r2SCAN with HSE06 band edges predicts that Y on GaAs(110) (remark: this method failed a lab check: a barrier's change between two contacts on one III–V crystal; this method failed a lab check: a barrier's change between two nitrides or other such compounds on Si or Ge) has an electron barrier of 0.636 eV and a hole barrier of 0.589 eV. Experimentally, Y on GaAs has a Schottky barrier for electrons of 0.71 eV (film, 1e+16 carriers per cm³, MOCVD-grown GaAs, metal deposited in UHV, I-V).
r2SCAN+rVV10 with HSE06 band edges gives P63/mmc Ti3Al(10-10) on Cmc21 Al4CO4(010) (remark: this method failed a lab check: a barrier's change between two metals on one substrate) an electron barrier of 1.01 eV and a hole barrier of 4.20 eV.
r2SCAN+rVV10 with HSE06 band edges predicts that Pd(001) on HfSiO4(101) (zircon structure) has an electron barrier of 4.29 eV.
r2SCAN+rVV10 with HSE06 band edges predicts that cubic BAs (100) covered by hexagonal VP (10-10), fit 2 (remark: this method failed a lab check: a barrier's change between two metals on one substrate) has an electron barrier of 1.48 eV and a hole barrier of 0.276 eV.
r2SCAN+rVV10 with HSE06 band edges gives tetragonal MgSiAs2 (101) covered by cubic LaMg (100) (remark: this method failed a lab check: a barrier's change between two metals on one substrate) an electron barrier of 0.229 eV and a hole barrier of 1.53 eV.
r2SCAN+rVV10 with HSE06 band edges predicts that tetragonal InGaAs2 (112) [zincblende (110)] covered by cubic PrH2 (111) (remark: this method failed a lab check: a barrier's change between two metals on one substrate; 4f levels left out) has an electron barrier of -0.0913 eV and a hole barrier of 0.650 eV.
r2SCAN+rVV10 with HSE06 band edges predicts that cubic RuSi (100) covered by body-centered cubic Ta (100), fit 2 (remark: this method failed a lab check: a barrier's change between two metals on one substrate) has an electron barrier of 0.401 eV and a hole barrier of 0.295 eV.
r2SCAN+rVV10 with HSE06 band edges gives Fm-3m Pt(110) on P63mc GaN(11-20), fit 2 (remark: this method failed a lab check: a barrier's change between two metals on one substrate) an electron barrier of 1.46 eV and a hole barrier of 1.74 eV. Measurements on Pt on GaN find a Schottky barrier for electrons of 0.8 eV (film, n-type, unintentionally doped, approximate value, current-voltage) and a Schottky barrier for holes of 1.4 eV (p-type, chemically cleaned, air-exposed, SXPS).